DFT results

When free carriers (electrons) in Sb₄Se₃ in R-3m is calculated with r2SCAN + SOC (remark: The undoped crystal's own electrons and holes change the coefficient by 10 μV/K or more up to 10²⁰ per cm³ at 300 K, up to 10²⁰ at 600 K and up to 10²⁰ at 900 K, and the second set's often at heavier doping and lower temperature too. Those values, of which some even have their sign reversed, hang on the overlap, and on giving electrons and holes the same relaxation time. r2SCAN can close a real gap. HSE06 gives these bands no gap), the highest power factor over relaxation time (300 K) is 12 ×10¹⁰ W/(m K² s), the highest power factor over relaxation time (600 K) is 25 ×10¹⁰ W/(m K² s) and the highest power factor over relaxation time (900 K) is 32 ×10¹⁰ W/(m K² s). We ran r2SCAN + SOC on holes in orthorhombic perovskite lanthanum yttrium oxide and found that its highest power factor over relaxation time (600 K) is 26 ×10¹⁰ W/(m K² s) and its highest power factor over relaxation time (900 K) is 27 ×10¹⁰ W/(m K² s). When holes in RbC₄N₅ in P2₁/c is calculated with r2SCAN + SOC (remark: The holes are so heavy that they may hop rather than move in bands, which the calculation assumes), the highest power factor over relaxation time (900 K) is 1.6 ×10¹⁰ W/(m K² s). We ran r2SCAN + SOC on free carriers (electrons) in NiSi₆₄ in P-43m (remark: The undoped crystal's own electrons and holes change the coefficient by 10 μV/K or more up to 10¹⁸ per cm³ at 600 K and up to 10¹⁹ at 900 K, and the second set's often at heavier doping and lower temperature too. Those values hang on the gap, and on giving electrons and holes the same relaxation time) and found that its highest power factor over relaxation time (900 K) is 43 ×10¹⁰ W/(m K² s).